With r²SCAN+rVV10, we obtain for an inhibitor layer of benzaldehyde (bound by benzaldehyde → C7H5O* + ½ H2) on bare Mo(110) slab (1.54 nm² supercell, coverage of 0.7 molecules/nm²) a Φ of 4.45 eV.
Calculations on a Ga atom (bonded to 4 O; 3.69 Å from the defect) at interstitial H (charge -1; as H on metal; nearest metals Zn at 1.6 Å, Zn at 1.7 Å, Zn at 2.2 Å, Zn at 2.8 Å and Zn at 3.2 Å) in a-GaZnO (Ga:Zn = 1:5) with LAK on r²SCAN geometries (remark: such values missed their lab check; a learned potential made the glass; usually not the lowest form at this charge; includes a lasting rearrangement of the glass) yield a ⁷¹Ga C_Q of 17.7 MHz.
Calculations on a N_O center in wurtzite OZn (space group P63mc) (total magnetization (μB): 2 for q = +3, 1 for q = +2) with HSE (remark: one charge is never the lowest (negative U)) yield a total mass-weighted distortion ΔQ (+3/+2) of 3.57 amu^½ Å and a peak atomic displacement for the +3/+2 charge-state pair of 0.21 Å.
With HSE06 on r²SCAN geometries, we obtain for an O atom (bonded to 2 Ga and 1 Zn; 2.49 Å from the defect) at interstitial H (charge -1; as a hydroxyl; nearest metals Ga at 2.4 Å, Zn at 2.5 Å, Zn at 2.9 Å, Zn at 2.9 Å and Ga at 3.1 Å) in a-InGaZnO4 obtained at a quenching rate of 3 K ps⁻¹ (remark: such values missed their lab check; a learned potential made the glass; metals trap two of the electrons, and in HSE06 such forms are almost never as stable as charge +1) a ¹⁷O NMR quadrupolar coupling parameter C_Q of 4.61 MHz.
Calculations on the gas-phase ion-pair formation e⁻ + SiMe(OH)2 → Si(OH)2⁺ + CH3⁻ + e⁻ with PBE0-D3(BJ)//ωB97X-D3(BJ) (remark: not checked against measurements) yield a thermochemical threshold at 0 K of 10.87 eV.
Calculations on the elementary step H2O* + I* → HI* + OH* on Al/Co-terminated CoAl(110) with RPBE//rev-vdW-DF2 yield an activation barrier from reactants adsorbed at infinite separation of 1.55 eV.
Calculations on an O atom (bonded to 2 In, 1 Ga and 1 Zn; 2.98 Å from the defect) at an O vacancy holding one H (charge +1; as H on metal; the missing O was bonded to 1 In and 3 Zn; nearest metals Zn at 1.9 Å, Zn at 1.9 Å, Zn at 1.9 Å, In at 2.4 Å and Zn at 3.4 Å) in amorphous InGaZnO_x (In/Ga/Zn molar ratio 1/1/4) with LAK on r²SCAN geometries (remark: such values missed their lab check; a learned potential made the glass) yield a ¹⁷O NMR quadrupolar coupling parameter C_Q of 2.01 MHz.
Calculations on the aqueous cleavage of the Si-N bond of Si(NH2)3-NHSiF3 (a cluster model of silicon nitride) by H3PO4 (3 further explicit waters, etchant at 1 mol/L, an alternative to the lowest path found, associative path) with ωB97M-V/C-PCM//B3LYP-D4 (remark: this method missed its lab check; ωB97M-V's Si-N barriers are far below those from measured etch rates) yield an overall free-energy barrier ΔG‡ (25 °C, largest climb from the reactants or any earlier minimum) of 140.7 kJ mol⁻¹.
Calculations on anti-NiAs-type BRh (r2SCAN lattice parameters and atomic positions) with r²SCAN + Boltzmann transport with a constant relaxation time (remark: this method missed its lab check on Hall coefficients for a constant mean free path; a component's sign depends on the scattering that is assumed) yield an initial slope dρ_H/dB of the ordinary Hall resistivity for B ∥ a at 295 K (negative if electron-like) of 3.11 ×10⁻¹⁰ m³/C, a RH (ordinary, B → 0, B ∥ c, T = 295 K, negative if electron-like) of 0.654 ×10⁻¹⁰ m³/C and an ordinary Hall effect (OHE) coefficient averaged over orientations at 295 K (weak field, negative for electrons) of 2.29 ×10⁻¹⁰ m³/C.
With r²SCAN+rVV10, we obtain for O-deficient, Ca-doped monoclinic ZrO2 (P21/c), 3.12% of cation sites holding Ca and 1.56% of O sites empty for charge neutrality (epitaxially strained to the (111) plane of the polar phase at +1% biaxial strain, in its own lowest-energy orientation, single Zr31CaO63 SQS) (remark: not checked against measurements) a smallest of the three pseudocubic lattice parameters of 4.963 Å, a pseudocubic lattice parameter bpc, with apc ≤ bpc ≤ cpc of 5.115 Å and a longest pseudocubic lattice parameter of 5.324 Å.
Calculations on the band of the bend of OH bonded to Si (mixed with the motion of the slab's own bonds; Si-O stretch of OH bonded to Si; 3 modes per cell) on Si0.5Ge0.5(100), with OH on each dimer's Si and H on its Ge, on alternate sides of the row (1.2 nm² surface cell) with GGA-PBEsol (remark: not checked against measurements; one random arrangement of the alloy) yield an infrared intensity per cell for polarization perpendicular to the surface of 6.6 km/mol.
With r²SCAN-D4/SMD//B3LYP-D4, we obtain for breaking of the Ta–O bond in the Ta2O5 model compound TaO(OH)2-OTaO(OH)2 by the HO2⁻ ion (its O–O bond remaining unbroken) under aqueous conditions (3 extra explicit H2O, [etchant] = 1 M, incoming ligand coordinates to the metal first) (remark: this method missed its lab check; no saddle was found, so a constrained structure stands in for it; in ωB97M-V/SMD it lies below a neighboring minimum, so is no barrier from that side; includes the metal's uptake of water; the metal may hold too few waters; forms with a further bridge, which can be much lower, were left out) a ΔG‡ of TS4 (Ta–O bond scission) measured from the separated reactants at 25 °C of -100.3 kJ mol⁻¹.
With r²SCAN, we obtain for Ru–Al vacancy pair in AlRu (space group Pm-3m) (remark: not checked against measurements; its lowest form is 2 × Ru vacancy plus Ru on Al's site; a lower path may exist; uses lower magnetic states in which it wasn't relaxed) a ΔVm of -6.3 Å³ and an imaginary mode frequency at the transition state (absolute value) of 1.8 THz.
Calculations on the gas-phase reaction GaCl2(NiPr2) → GaCl2 + NiPr2 with ωB97M-V//PBE0-D3(BJ) (remark: not checked against measurements) yield a BDE at 298 K of 305.4 kJ mol⁻¹, a reaction Gibbs free energy at 298 K and 1 bar of 246 kJ mol⁻¹, a reaction Gibbs free energy at 500 K and 1 bar of 204 kJ mol⁻¹ and a reaction Gibbs free energy at 700 K and 1 bar of 163 kJ mol⁻¹.
Calculations on an O atom (bonded to 3 In; 2.77 Å from the defect) at an O vacancy holding two H (charge 0; as two H on metals; the missing O was bonded to 4 In; nearest metals In at 2.1 Å, In at 2.4 Å, In at 2.7 Å, In at 2.8 Å and In at 3.5 Å) in amorphous In2O3 with HSE06 on r²SCAN geometries (remark: such values missed their lab check; a learned potential made the glass; includes a lasting rearrangement of the glass) yield a ¹⁷O NMR quadrupolar coupling parameter C_Q of 4.56 MHz.
With transition-state theory on rev-vdW-DF2//r²SCAN+rVV10, we obtain for the reaction O-Zr(NMe2)3* → O-Zr(NMe2)(NMeCH2)* + HNMe2 (hydrogen transfer between ligands; following O-H* + Zr(NMe2)4 → O-Zr(NMe2)3* + HNMe2; the grafted Zr is bonded to two O of the surface) on hydroxylated m-ZrO2(-111) (4.5 bridging OH nm⁻²) (1.33 nm² supercell) (remark: not checked against measurements; the products lie above the transition state) a log10(k/s⁻¹) at 100 °C of -6.5, a log10(k/s⁻¹) at 200 °C of -2.5, a log10(k/s⁻¹) at 300 °C of 0.2 and a log10(k/s⁻¹) at 400 °C of 2.0.